[harmonic transition-state theory on r²SCAN+rVV10//rev-vdW-DF2] CH₃C(C)CH* → CH₃CCH* + C* on Al/Sc-terminated Al₃Sc(111) (remark: the same calculation in rev-vdW-DF2 missed its lab check on barriers): log10 of the forward rate constant in s⁻¹ (200 °C) = -2.2, log10 of the forward rate constant in s⁻¹ (300 °C) = 0.4, log10 of the forward rate constant in s⁻¹ (400 °C) = 2.2
[r²SCAN] amorphous In₂O₃ (a-In₂O₃), In atom (bonded to 5 O at 2.13 to 2.17 Å), melt-quench model no. 4, without defects (remark: such values missed their lab check, which had only other elements; a learned potential made the glass): quadrupole coupling C_Q of ¹¹⁵In = 250 MHz, field-gradient asymmetry η = 0.61
[optB86b-vdW on r²SCAN geometries] TiSi2 (Fddd), Ag migration by the interstitial mechanism, axes a < b < c (remark: not checked against measurements): migration barrier (along [110]) = 0.50 eV, migration barrier (in all three dimensions) = 0.64 eV, solution energy at the highest saddle (against bulk Ag) = 4.59 eV
[r²SCAN] amorphous In-Zn oxide (In:Zn = 1:1), In atom (bonded to 6 O; 2.58 Å from the defect) at an O vacancy holding two H (charge +2; as one H on metal and a hydroxyl; the missing O was bonded to 2 In and 1 Zn; nearest metals Zn at 1.9 Å, In at 2.0 Å, In at 2.3 Å, In at 3.2 Å and In at 3.4 Å) (remark: such values missed their lab check, which had only other elements; a learned potential made the glass): quadrupole coupling C_Q of ¹¹⁵In = -129 MHz, field-gradient asymmetry η = 0.38
[RPBE] homoepitaxial Mo adatom at a close-packed step of Mo(110), In solute atoms sitting in every other site of the step edge (remark: the same calculation in r2SCAN+rVV10 missed its lab check on metal adatoms; the adatom is metastable, as it's lower once it enters or rearranges the surface; the added element's arrangement is assumed): adsorption energy at the step's foot, from the free atom (negative if bound) = -5.130 eV
[r²SCAN-D4//ωB97X-D3(BJ)] gas-phase dissociative ionization e⁻ + ZrCpCl → ZrCl + Cp⁺ + 2 e⁻ (remark: not checked against measurements; a ground state's spin is unsure): thermochemical threshold energy at 0 K = 12.95 eV
[r²SCAN+rVV10//rev-vdW-DF2] Mo(CO) bound to the silicon-terminated (10-11) face of hexagonal-phase MoSi₂ (remark: the same calculation in rev-vdW-DF2 missed its lab check): formation energy (against Mo(s), CH4(g), H2O(g) and H2(g)) = 2.35 eV
[LDA] perovskite CaTiO3 with 1 Mg for Ca in 8 formula units, stress-free, space group Pm, pseudocubic axes a ≤ b ≤ c (remark: the same calculation in PBEsol on the r2SCAN+rVV10 structure missed its lab check): optical permittivity along a = 6.34, optical permittivity along b = 6.25, optical permittivity along c = 6.18
[r²SCAN] amorphous mixed oxide of indium, gallium and zinc in the atomic proportions 2:2:1, O atom (bonded to 1 In and 2 Ga at 1.87 to 2.14 Å), melt-quench model no. 7, without defects (remark: such values missed their lab check; a learned potential made the glass): quadrupole coupling C_Q of ¹⁷O = 5.12 MHz, field-gradient asymmetry η = 0.21
[LAK on r²SCAN geometries] amorphous mixed oxide of indium, gallium and zinc in the atomic proportions 1:1:4, In atom (bonded to 6 O; 3.53 Å from the defect) at an O vacancy holding two H (charge 0; as two H on metals; the missing O was bonded to 1 In and 3 Zn; nearest metals Zn at 1.9 Å, Zn at 2.1 Å, Zn at 2.3 Å, In at 2.6 Å and Zn at 3.1 Å) (remark: such values missed their lab check, which had only other elements; a learned potential made the glass): quadrupole coupling C_Q of ¹¹⁵In = 95 MHz
[PBEsol on r²SCAN geometries] Cu3Au (Pm-3m), antiphase boundary on (001), with a shift of 1/2[110] (remark: the same calculation in r2SCAN missed its lab check): fault energy = 36.9 mJ/m²
[r²SCAN + transition-state theory with a kT/h prefactor] dangling bond of Si3≡Si• type near the Si(001)/Si₂N₂O interface, 1.0 Å into the Si from interface 2, total charge +1, reaction: Si-H + H in a bond of the channel → bare Si + H2 (remark: one path at one site in one model; the H2 is bound to the site; the reactants have a lower arrangement; the same calculation in HSE06 missed its lab check): log10 of the zero-point-corrected forward rate per second (at 125 °C) = 4.1, log10 of the zero-point-corrected forward rate per second (at 400 °C) = 8.0